Relaxed structures from a DFT study of the solute Sb on the (100) surface of Cu (Fm-3m); unreconstructed, with the step along [011], on the vicinal (9 -1 1) surface with terraces 11.4 Å wide, one Sb per 7.6 Å of step

They can include metastable forms, forms that only their symmetry keeps from distorting, and reference structures, such as a clean host or a free molecule. Many lattices were held, and may come from another functional.

A slab (80 Cu and 1 Sb atoms), relaxed in PBEsol with the first 39 atoms held:
81
Lattice="7.5721 0 0 3.786 11.4974 0 0 0 24.2" pbc="T T F"
Cu 1.262 2.078 5.507
Cu 3.786 2.078 5.507
Cu 6.31 2.078 5.507
Cu 3.786 4.571 5.898
Cu 6.31 4.571 5.898
Cu 8.834 4.571 5.898
Cu 3.786 7.065 6.29
Cu 6.31 7.065 6.29
Cu 8.834 7.065 6.29
Cu 3.786 9.558 6.682
Cu 6.31 9.558 6.682
Cu 8.834 9.558 6.682
Cu 2.524 0.554 7.074
Cu 5.048 0.554 7.074
Cu 7.572 0.554 7.074
Cu 2.524 3.048 7.466
Cu 5.048 3.048 7.466
Cu 7.572 3.048 7.466
Cu 2.524 5.541 7.857
Cu 5.048 5.541 7.857
Cu 7.572 5.541 7.857
Cu 5.048 8.034 8.249
Cu 7.572 8.034 8.249
Cu 10.096 8.034 8.249
Cu 5.048 10.528 8.641
Cu 7.572 10.528 8.641
Cu 10.096 10.528 8.641
Cu 1.262 1.524 9.033
Cu 3.786 1.524 9.033
Cu 6.31 1.524 9.033
Cu 3.786 4.017 9.425
Cu 6.31 4.017 9.425
Cu 8.834 4.017 9.425
Cu 3.786 6.511 9.816
Cu 6.31 6.511 9.816
Cu 8.834 6.511 9.816
Cu 3.786 9.004 10.208
Cu 6.31 9.004 10.208
Cu 8.834 9.004 10.208
Cu 0.001 0.002 10.606
Cu 5.048 0.002 10.606
Cu 6.31 11.495 10.604
Cu 2.524 2.482 11.001
Cu 5.043 2.489 11.011
Cu 7.577 2.489 11.011
Cu 2.524 4.977 11.378
Cu 5.046 4.976 11.38
Cu 7.574 4.976 11.38
Cu 2.524 7.484 11.776
Cu 5.044 7.469 11.78
Cu 7.577 7.469 11.78
Cu 5.048 9.974 12.174
Cu 7.572 9.974 12.174
Cu 10.096 9.992 12.179
Cu 1.264 0.951 12.586
Cu 3.784 0.951 12.586
Cu 6.31 0.96 12.591
Cu 1.277 3.462 12.978
Cu 3.771 3.462 12.978
Cu 6.31 3.458 12.959
Cu 3.771 5.933 13.342
Cu 6.31 5.937 13.329
Cu 8.849 5.933 13.342
Cu 3.785 8.449 13.716
Cu 6.31 8.436 13.716
Cu 8.835 8.449 13.716
Cu 3.793 10.984 14.189
Cu 6.31 10.953 14.178
Cu 8.827 10.984 14.189
Cu 2.524 1.896 14.513
Cu 5.058 1.956 14.498
Cu 7.562 1.956 14.498
Cu 5.086 4.434 14.893
Cu 7.534 4.434 14.893
Cu 5.057 6.91 15.238
Cu 7.563 6.91 15.238
Cu 2.524 6.958 15.271
Sb 2.524 4.351 15.444
Cu 5.045 9.36 15.585
Cu 7.575 9.36 15.585
Cu 10.096 9.394 15.578

A slab (80 Cu and 1 Sb atoms), relaxed in PBEsol with the first 39 atoms held:
81
Lattice="7.5721 0 0 3.786 11.4974 0 0 0 24.2" pbc="T T F"
Cu 1.262 2.078 5.507
Cu 3.786 2.078 5.507
Cu 6.31 2.078 5.507
Cu 3.786 4.571 5.898
Cu 6.31 4.571 5.898
Cu 8.834 4.571 5.898
Cu 3.786 7.065 6.29
Cu 6.31 7.065 6.29
Cu 8.834 7.065 6.29
Cu 3.786 9.558 6.682
Cu 6.31 9.558 6.682
Cu 8.834 9.558 6.682
Cu 2.524 0.554 7.074
Cu 5.048 0.554 7.074
Cu 7.572 0.554 7.074
Cu 2.524 3.048 7.466
Cu 5.048 3.048 7.466
Cu 7.572 3.048 7.466
Cu 2.524 5.541 7.857
Cu 5.048 5.541 7.857
Cu 7.572 5.541 7.857
Cu 5.048 8.034 8.249
Cu 7.572 8.034 8.249
Cu 10.096 8.034 8.249
Cu 5.048 10.528 8.641
Cu 7.572 10.528 8.641
Cu 10.096 10.528 8.641
Cu 1.262 1.524 9.033
Cu 3.786 1.524 9.033
Cu 6.31 1.524 9.033
Cu 3.786 4.017 9.425
Cu 6.31 4.017 9.425
Cu 8.834 4.017 9.425
Cu 3.786 6.511 9.816
Cu 6.31 6.511 9.816
Cu 8.834 6.511 9.816
Cu 3.786 9.004 10.208
Cu 6.31 9.004 10.208
Cu 8.834 9.004 10.208
Cu 6.315 11.489 10.613
Cu 8.834 11.492 10.605
Cu 11.353 11.489 10.613
Cu 2.525 2.47 11.002
Cu 5.048 2.481 11.004
Cu 7.571 2.47 11.002
Cu 2.521 4.974 11.368
Cu 5.048 4.986 11.367
Cu 7.575 4.974 11.368
Cu 2.521 7.481 11.767
Cu 5.048 7.484 11.76
Cu 7.576 7.481 11.767
Cu 5.048 9.972 12.184
Cu 7.587 9.979 12.215
Cu 10.081 9.979 12.215
Cu 1.262 0.928 12.592
Cu 3.796 0.952 12.597
Cu 6.3 0.952 12.597
Cu 1.262 3.425 12.946
Cu 3.784 3.473 12.933
Cu 6.312 3.473 12.933
Cu 8.834 5.907 13.32
Cu 3.784 5.957 13.312
Cu 6.312 5.957 13.312
Cu 3.786 8.421 13.714
Cu 6.31 8.421 13.714
Cu 8.834 8.389 13.726
Cu 3.815 10.937 14.207
Cu 6.281 10.937 14.207
Cu 2.518 1.932 14.496
Cu 7.578 1.932 14.496
Cu 5.048 2.215 14.589
Cu 2.534 4.382 14.845
Cu 7.563 4.382 14.845
Sb 8.834 11.247 14.838
Cu 5.048 4.565 14.872
Cu 2.526 6.822 15.238
Cu 7.57 6.822 15.238
Cu 5.048 6.955 15.261
Cu 5.048 9.346 15.616
Cu 7.52 9.199 15.66
Cu 10.148 9.199 15.66

A slab (80 Cu and 1 Sb atoms), relaxed in PBEsol with the first 39 atoms held:
81
Lattice="7.5721 0 0 3.786 11.4974 0 0 0 24.2" pbc="T T F"
Cu 1.262 2.078 5.507
Cu 3.786 2.078 5.507
Cu 6.31 2.078 5.507
Cu 3.786 4.571 5.898
Cu 6.31 4.571 5.898
Cu 8.834 4.571 5.898
Cu 3.786 7.065 6.29
Cu 6.31 7.065 6.29
Cu 8.834 7.065 6.29
Cu 3.786 9.558 6.682
Cu 6.31 9.558 6.682
Cu 8.834 9.558 6.682
Cu 2.524 0.554 7.074
Cu 5.048 0.554 7.074
Cu 7.572 0.554 7.074
Cu 2.524 3.048 7.466
Cu 5.048 3.048 7.466
Cu 7.572 3.048 7.466
Cu 2.524 5.541 7.857
Cu 5.048 5.541 7.857
Cu 7.572 5.541 7.857
Cu 5.048 8.034 8.249
Cu 7.572 8.034 8.249
Cu 10.096 8.034 8.249
Cu 5.048 10.528 8.641
Cu 7.572 10.528 8.641
Cu 10.096 10.528 8.641
Cu 1.262 1.524 9.033
Cu 3.786 1.524 9.033
Cu 6.31 1.524 9.033
Cu 3.786 4.017 9.425
Cu 6.31 4.017 9.425
Cu 8.834 4.017 9.425
Cu 3.786 6.511 9.816
Cu 6.31 6.511 9.816
Cu 8.834 6.511 9.816
Cu 3.786 9.004 10.208
Cu 6.31 9.004 10.208
Cu 8.834 9.004 10.208
Cu 0 0 10.606
Cu 2.524 0 10.603
Cu 5.048 0 10.606
Cu 2.524 2.473 11.004
Cu 5.047 2.485 10.997
Cu 7.573 2.485 10.997
Cu 2.524 4.971 11.38
Cu 5.049 4.979 11.382
Cu 7.571 4.979 11.382
Cu 2.524 7.474 11.764
Cu 5.044 7.485 11.78
Cu 7.576 7.485 11.78
Cu 5.045 9.979 12.178
Cu 7.575 9.979 12.178
Cu 10.096 9.983 12.186
Cu 1.255 0.936 12.593
Cu 3.793 0.936 12.593
Cu 6.31 0.952 12.585
Cu 1.263 3.446 12.953
Cu 3.785 3.446 12.953
Cu 6.31 3.456 12.955
Cu 3.784 5.947 13.333
Cu 8.836 5.947 13.333
Cu 6.31 5.955 13.332
Cu 3.773 8.452 13.719
Cu 6.31 8.456 13.719
Cu 8.847 8.452 13.719
Cu 3.783 10.978 14.211
Cu 6.31 10.963 14.181
Cu 8.837 10.978 14.211
Cu 2.524 1.944 14.487
Cu 5.049 1.962 14.489
Cu 7.571 1.962 14.489
Cu 2.524 4.431 14.853
Cu 5.045 4.439 14.853
Cu 7.575 4.439 14.853
Cu 5.056 6.91 15.235
Cu 7.564 6.91 15.235
Cu 2.524 6.895 15.256
Cu 5.091 9.363 15.621
Cu 7.529 9.363 15.621
Sb 10.096 9.429 16.027

A slab (81 Cu and 1 Sb atoms), relaxed in PBEsol with the first 39 atoms held:
82
Lattice="7.5721 0 0 3.786 11.4974 0 0 0 24.2" pbc="T T F"
Cu 1.262 2.078 5.507
Cu 3.786 2.078 5.507
Cu 6.31 2.078 5.507
Cu 3.786 4.571 5.898
Cu 6.31 4.571 5.898
Cu 8.834 4.571 5.898
Cu 3.786 7.065 6.29
Cu 6.31 7.065 6.29
Cu 8.834 7.065 6.29
Cu 3.786 9.558 6.682
Cu 6.31 9.558 6.682
Cu 8.834 9.558 6.682
Cu 2.524 0.554 7.074
Cu 5.048 0.554 7.074
Cu 7.572 0.554 7.074
Cu 2.524 3.048 7.466
Cu 5.048 3.048 7.466
Cu 7.572 3.048 7.466
Cu 2.524 5.541 7.857
Cu 5.048 5.541 7.857
Cu 7.572 5.541 7.857
Cu 5.048 8.034 8.249
Cu 7.572 8.034 8.249
Cu 10.096 8.034 8.249
Cu 5.048 10.528 8.641
Cu 7.572 10.528 8.641
Cu 10.096 10.528 8.641
Cu 1.262 1.524 9.033
Cu 3.786 1.524 9.033
Cu 6.31 1.524 9.033
Cu 3.786 4.017 9.425
Cu 6.31 4.017 9.425
Cu 8.834 4.017 9.425
Cu 3.786 6.511 9.816
Cu 6.31 6.511 9.816
Cu 8.834 6.511 9.816
Cu 3.786 9.004 10.208
Cu 6.31 9.004 10.208
Cu 8.834 9.004 10.208
Cu 2.524 0.003 10.601
Cu 5.05 0 10.612
Cu 7.57 0 10.612
Cu 2.524 2.492 10.998
Cu 5.049 2.485 11.008
Cu 7.572 2.485 11.008
Cu 2.524 4.97 11.388
Cu 5.047 4.98 11.383
Cu 7.573 4.98 11.383
Cu 2.524 7.469 11.77
Cu 5.052 7.482 11.778
Cu 7.568 7.482 11.778
Cu 5.045 9.982 12.176
Cu 7.575 9.982 12.176
Cu 10.096 9.974 12.185
Cu 1.265 0.964 12.582
Cu 3.783 0.964 12.582
Cu 6.31 0.958 12.592
Cu 1.249 3.442 12.975
Cu 3.799 3.442 12.975
Cu 6.31 3.447 12.971
Cu 3.786 5.939 13.337
Cu 8.834 5.939 13.337
Cu 6.31 5.952 13.338
Cu 3.782 8.439 13.719
Cu 8.838 8.439 13.719
Cu 6.31 8.462 13.734
Cu 3.838 10.96 14.165
Cu 6.31 10.968 14.176
Cu 8.782 10.96 14.165
Cu 2.524 1.947 14.499
Cu 5.026 1.966 14.577
Cu 7.594 1.966 14.577
Cu 2.524 4.428 14.865
Cu 5.049 4.45 14.87
Cu 7.571 4.45 14.87
Cu 2.524 6.922 15.239
Cu 5.043 6.922 15.24
Cu 7.577 6.922 15.24
Cu 5.047 9.369 15.613
Cu 7.573 9.369 15.613
Cu 10.096 9.371 15.631
Sb 6.31 0.411 16.236

A slab (81 Cu and 1 Sb atoms), relaxed in PBEsol with the first 39 atoms held:
82
Lattice="7.5721 0 0 3.786 11.4974 0 0 0 24.2" pbc="T T F"
Cu 1.262 2.078 5.507
Cu 3.786 2.078 5.507
Cu 6.31 2.078 5.507
Cu 3.786 4.571 5.898
Cu 6.31 4.571 5.898
Cu 8.834 4.571 5.898
Cu 3.786 7.065 6.29
Cu 6.31 7.065 6.29
Cu 8.834 7.065 6.29
Cu 3.786 9.558 6.682
Cu 6.31 9.558 6.682
Cu 8.834 9.558 6.682
Cu 2.524 0.554 7.074
Cu 5.048 0.554 7.074
Cu 7.572 0.554 7.074
Cu 2.524 3.048 7.466
Cu 5.048 3.048 7.466
Cu 7.572 3.048 7.466
Cu 2.524 5.541 7.857
Cu 5.048 5.541 7.857
Cu 7.572 5.541 7.857
Cu 5.048 8.034 8.249
Cu 7.572 8.034 8.249
Cu 10.096 8.034 8.249
Cu 5.048 10.528 8.641
Cu 7.572 10.528 8.641
Cu 10.096 10.528 8.641
Cu 1.262 1.524 9.033
Cu 3.786 1.524 9.033
Cu 6.31 1.524 9.033
Cu 3.786 4.017 9.425
Cu 6.31 4.017 9.425
Cu 8.834 4.017 9.425
Cu 3.786 6.511 9.816
Cu 6.31 6.511 9.816
Cu 8.834 6.511 9.816
Cu 3.786 9.004 10.208
Cu 6.31 9.004 10.208
Cu 8.834 9.004 10.208
Cu 0.002 0 10.608
Cu 2.522 0 10.608
Cu 5.048 0.002 10.603
Cu 2.521 2.483 11.011
Cu 5.048 2.487 11.003
Cu 7.575 2.483 11.011
Cu 2.521 4.974 11.391
Cu 5.048 4.978 11.382
Cu 7.575 4.974 11.391
Cu 2.523 7.478 11.776
Cu 5.048 7.479 11.769
Cu 7.573 7.478 11.776
Cu 5.048 9.978 12.179
Cu 7.573 9.984 12.178
Cu 10.095 9.984 12.178
Cu 1.262 0.955 12.598
Cu 3.784 0.956 12.592
Cu 6.312 0.956 12.592
Cu 1.262 3.449 12.98
Cu 3.781 3.452 12.966
Cu 6.315 3.452 12.966
Cu 3.78 5.94 13.335
Cu 6.316 5.94 13.335
Cu 8.834 5.936 13.345
Cu 3.787 8.441 13.718
Cu 6.309 8.441 13.718
Cu 8.834 8.45 13.714
Cu 3.786 10.953 14.182
Cu 6.31 10.953 14.182
Cu 8.834 10.982 14.193
Cu 2.567 1.9 14.546
Cu 7.529 1.9 14.546
Cu 5.048 1.958 14.501
Cu 5.048 4.432 14.864
Cu 2.57 4.472 14.934
Cu 7.526 4.472 14.934
Cu 2.525 6.929 15.242
Cu 5.048 6.893 15.236
Cu 7.571 6.929 15.242
Cu 5.048 9.347 15.592
Cu 7.576 9.371 15.588
Cu 10.092 9.371 15.588
Sb 1.262 2.929 16.473
